First-principles data

compound & space group & system & theory & result \\
\hline
CePbAl2O6 & R32 & -2.4% biaxial strain in the (0001) plane & SevenNet-l3i5 (machine-learned potential) & E$_{strained}$ − E$_{unstrained}$ 16.36 meV per atom; half-trace of the in-plane stress tensor (compression negative) -10.15 GPa \\
SnSi$_7$Ge$_8$ & P$\bar{4}$m2 & at 2 GPa & GGA-PBEsol & lattice parameter a 3.934 Å; unit cell dimension c 22.24 Å; density ρ 4.326 g/cm³; mean NN distance 2.397 Å; minimum first-shell coordination distance d$_{min}$ of Sn 2.557 Å; distance from Sn to its farthest first-shell neighbor 2.557 Å \\